Simulation summary

Task: estimate the LDA result for the (110) surface of SiSe2 [I-42d] (8.5 Å film).
Answer: IP 6.35 eV

Q: What does GFN1-xTB (tight binding) give for In substituting for Si in β-tin Si [I41/amd] (1 in 48)?
A: The density of states within about 0.4 eV of the Fermi energy is 0.498 states/eV per atom.

Q: What does MACE-MPA-0 (machine-learned potential) give for α-lithium metagallate?
A: The elastic constant C44 is 56.85 GPa.

Task: estimate the PBE result for the B27 titanium monosilicide(100) surface (film thickness 16.3 Å).
Answer: specific surface energy 2.33 J m-2

Q: What does HSE06@PBE give for a neutral Ta-on-Sb antisite in TaRuSb [F-43m] (24-atom cell)?
A: The calculated largest spacing between adjacent energy levels near the Fermi level is 0.886 eV and the calculated energy separation between the highest filled and lowest empty states is 0.886 eV.

Task: estimate the PBEsol result for a neutral Fe antisite on the Al site in D03-ordered triiron aluminide (32-atom simulation cell).
Answer: density of states within about 0.4 eV of the Fermi energy 1.031 states/eV per atom, spin polarisation near the Fermi level -15.18 %, total magnetic moment per cell 49.95 Bohr magnetons and maximum local spin moment 2.330 Bohr magnetons

Q: What does PBE give for the PtHfGe2(100) surface [Pmn21] (film thickness 7.7 Å)?
A: The specific surface energy is 1.33 J m-2.

Task: estimate the PBEsol result for RuZrO4 [I41md].
Answer: calculated band gap 0.00 eV